compound	symmetry	system	theory	remark	result
tetragonal Ca2PtPd3Al4	P-4m2	neutral vacancy on the platinum sublattice (VPt), 40-atom cell	r2SCAN+rVV10	-	density of states within about 0.4 eV of the Fermi level 0.423 states/eV per atom
orthorhombic FeGeOSe	Pca21	-	r2SCAN	not the ground state; doubtful: it includes the strain energy of another functional's geometry	energy of formation -0.66 eV per atom
monoclinic ordered Sr0.75Ca0.25O3	C2	-	LDA	-	theoretical band gap 2.22 eV
hexagonal TiMo3Se8	P-6m2	neutral interstitial titanium (Ti_i), 36-atom cell, from the pure elements	rVV10	doubtful: the cells may differ in a second way, such as a distortion that only some of them made, so their differences needn't come from the stated change	defect formation energy -0.38 eV
BiTeS2O	P4/nmm	(100) surface, 11.8 Å film	HSE06	-	density of states within about 0.2 eV of the Fermi level 0.233 states/eV per atom
trigonal Zr2TaNbN4	P3m1	neutral boron interstitial defect (B_i), 32-atom cell	vdW-DF	-	density of states within about 0.4 eV of the Fermi level 0.312 states/eV per atom
tetragonal ordered Cd0.5Hg0.5S	I-42d	(110)-oriented surface, 6.2 Å film	HISS	-	theoretical smallest direct gap 2.587 eV
tetragonal ZrTa2Ir9	P4/mmm	neutral vacancy on the iridium sublattice (VIr) (site 3 of 4), 24-atom cell, from the pure elements	PET-OMat-S (machine-learned potential)	-	defect formation energy 3.06 eV
Al4Ti3C6	R-3m	Zr substituting for Ti (site 2 of 2), 1 in 12	PBEsol	-	substitution energy -0.13 eV
orthorhombic HfB	Cmcm	(001)-oriented surface, 11.2 Å film	optB88-vdW	-	work function 3.54 eV
monoclinic FePSe	P21/c	-	r2SCAN+rVV10	-	theoretical band gap 0.31 eV
rhombohedral Y2Ir3Zn	R-3m	neutral iridium-on-zinc antisite (IrZn), 24-atom cell	HISS	-	density of states within about 0.4 eV of the Fermi level 0.506 states/eV per atom
tetragonal V5Cr3	P4/mmm	-	r2SCAN	-	energy of formation 0.03 eV per atom
hexagonal Sc8Te	P-62m	neutral boron interstitial defect (B_i), 27-atom cell	r2SCAN	-	largest shift of a host atom 0.129 Å
rhombohedral FeNi4	R-3m	cobalt substitutional on nickel (CoNi) (next to 3 Fe and 9 Ni), 1 in 28	PET-OMat-S (machine-learned potential)	-	substitution energy 0.06 eV
Nb2Co3Cu	R-3m	neutral Co vacancy, 24-atom cell, from the pure elements	r2SCAN	doubtful: the cells may be in different spin or electronic states, so their differences needn't come from the stated change	defect formation energy 0.22 eV
tetragonal AgCu2SbSe4	I-42m	neutral silver-on-selenium antisite (AgSe), 32-atom cell	PBEsol	-	density of states within about 0.4 eV of the Fermi level 0.313 states/eV per atom
orthorhombic MgAlNO	Pca21	-	SevenNet-0 (machine-learned potential)	-	bulk modulus 152 GPa
Al2B5N7	R3m, no. 160	substitutional zinc impurity at the boron site (site 2 of 5), dopant: Zn, 5%	r2SCAN+D4	-	net spin moment of the cell 1 μB; largest spin moment on one atom 0.193 μB
Rb4BeP2	-	(11-20) film, about 9 Å thick (on the ordered crystal's own axes), with Cd for the outermost Be	HSE06	-	theoretical smallest direct gap 0.831 eV
rhombohedral Y4TeSe2	R-3m	neutral interstitial selenium (Se_i), 28-atom cell, from the pure elements	MS0	doubtful: it includes the strain energy of another functional's geometry	defect formation energy -3.26 eV
tetragonal ScHfRuCo	P4mm	-	r2SCAN	-	density of states within about 0.2 eV of the Fermi level 0.340 states/eV per atom; mean Fermi velocity 5.185 10⁵ m/s; spin polarisation near the Fermi level 29.81 %; shear modulus (Hill average) 81.04 GPa; Young's modulus (Hill average) 205.7 GPa; elastic constant C11 298.1 GPa
hexagonal Ta2MoCrN4	P-6m2	(11-20)-oriented surface, 7.1 Å film	r2SCAN	-	mean distance to the nearest neighbour 2.051 Å; distance between the film's outermost nuclei 5.579 Å; shortest distance between two atoms 1.898 Å
tetragonal Sc2InS4	I41/amd	oxygen substitutional on sulfur (OS), 1 in 16	HSE06	-	density of states within about 0.4 eV of the Fermi level 0.084 states/eV per atom
rhombohedral Cu4Al3	R-3	-	r2SCAN	-	lattice constant a 10.98 Å; lattice constant c 5.080 Å
Mg3La3PdAu2	P31m	Y substituting for La, 1 in 9	HISS	-	density of states within about 0.4 eV of the Fermi level 0.686 states/eV per atom
rhombohedral BaRh2Sb	R-3m	(11-20)-oriented surface, 4.5 Å film	r2SCAN+rVV10+SOC	-	work function 3.69 eV
HfCoAl2	-	(001) film, about 13 Å thick (on the ordered crystal's own axes), with In for the outermost Al	r2SCAN	-	work function 3.91 eV
orthorhombic BaCaSi	Pnma	(010)-oriented surface, 7.5 Å film	HSE06	-	theoretical band gap 0.47 eV
Fe5Ge3	P63/mcm	Al substituting for Fe (8-fold site), 1 in 20	r2SCAN+rVV10	doubtful: it includes the strain energy of another functional's geometry	substitution energy 0.75 eV
ScBi3Se6	P21/m	-	PET-OMAD-S (machine-learned potential)	-	energy of formation -0.65 eV per atom
NbRuCo	-	(11-20) film, about 8 Å thick	HSE06	-	theoretical band gap 0.00 eV